First-principles data

CH₃CCH* → CH₃CC* + H* on Hf/N-terminated HfN(100) / rev-vdW-DF2 / C-H distance in the transition state (breaking bond): 1.63 Å / magnitude of the transition state's imaginary frequency (rigid slab): 860 cm-1 / net Bader charge on the adsorbate in the transition state: -1.21 e / zero-point correction to the forward barrier: -0.15 eV
hydroxylated monoclinic HfO2(-111), with 2.3 terminal OH, 2.3 bridging OH and 2.3 H2O per nm², Ru atom (bonded to 4 O, and to 2 O of the surface) of intact adsorbed RuO4, coverage 0.76 per nm² / r²SCAN ΔSCF on r²SCAN+rVV10 geometries (remark: its lab check passed, but had no case like this; its calibration, in a metal, may not carry over; a bond of the surface opens; less sure, as electrons probably drifted into a level that the hole pulls down; functionals disagree widely; less sure for a transition metal in a compound) / core-level Ru 3d5/2 binding energy (from the vacuum level of the adsorbate-free surface, calibrated to one measured line): 292.17 eV
β-Si₃N₄ [P6₃/m, No. 176], point defect Rh_Si, charge -1, spin 1, about C1 symmetry, nucleus: Si with 4 N at 1.66 to 1.76 Å, 2.91 Å from the atom with the most spin / r²SCAN on HSE06 geometries (remark: the isotropic part lacks core polarization) / isotropic ²⁹Si hyperfine coupling a: -3.82 MHz / axial ²⁹Si hyperfine coupling b (A∥ = a + 2b): 0.52 MHz
alpha-cristobalite SiO₂ (101) surface carrying 4.9 × 10¹⁴ single silanols/cm², loss peak (mostly the O-H stretch of weakly hydrogen-bonded OH bonded to Si; the higher in wavenumber of 2 such) in the infrared difference spectrum (after less before, reacting groups only, field normal to the surface, 20 cm-1 line width) of the step O-HfI3* + H2S → O-HfI2(SH)* + HI (earlier: HfI4 binds at O-H and loses I as HI), in-plane cell area of 1.6 nm² / r²SCAN+rVV10 (remark: such values missed their lab check in r2SCAN+rVV10; the product may have lower forms) / harmonic wavenumber: 3780 cm-1
wurtzite ZnO [P63mc], Cu on Zn's site next to Na on Zn's site, charge -1, spin 1/2, about Cs symmetry, nucleus: Zn with 4 O at 1.95 to 1.98 Å, 3.25 Å from the atom with the most spin, mean of 2 alike / DFT-HSE06 (remark: the isotropic part lacks core polarization) / isotropic ⁶⁷Zn hyperfine coupling a: -1.33 MHz / axial ⁶⁷Zn hyperfine coupling b (A∥ = a + 2b): 0.10 MHz
fcc Cu symmetric tilt Σ5 (210)/[001] GB with Re solute, Cu substitutional site, 1.7 Å off the boundary plane, 1 solute/0.86 nm² / DFT-r2SCAN (remark: this method missed its lab check) / segregation energy from a substitutional site in bulk Cu (negative if bound): -0.07 eV
a single Sb adatom on Os(0001) / transition-state theory on PBEsol with r²SCAN+rVV10's prefactor (remark: the same calculation in r2SCAN+rVV10 missed its lab check on barriers) / rate per path of hopping in the easiest direction (25 °C): 6.1e+08 s⁻¹ / rate per path of hopping in the easiest direction (100 °C): 3.1e+09 s⁻¹ / rate per path of hopping in the easiest direction (250 °C): 1.9e+10 s⁻¹ / rate per path of hopping in the easiest direction (400 °C): 5.4e+10 s⁻¹
beta-Ga₂O₃, Liᵢ-Zn_Ga associate, global-minimum configuration found for each charge state / DFT-HSE06 (remark: the supercell may bias an open shell's anisotropy; not checked against measurements) / change in formation energy at a hydrostatic volume change of -1.5% (charge +2, Fermi level at the valence band top): 218 meV / change in formation energy at a hydrostatic volume change of +1.5% (charge +2, Fermi level at the valence band top): -213 meV / change in formation energy at -2% biaxial strain in the (001) plane (charge +2, Fermi level at the valence band top): 380 meV / change in formation energy at +2% biaxial strain in the (001) plane (charge +2, Fermi level at the valence band top): -336 meV / change in formation energy at -1% strain under uniaxial stress along [100] (charge +2, Fermi level at the valence band top): 144 meV / change in formation energy at +1% strain under uniaxial stress along [100] (charge +2, Fermi level at the valence band top): -146 meV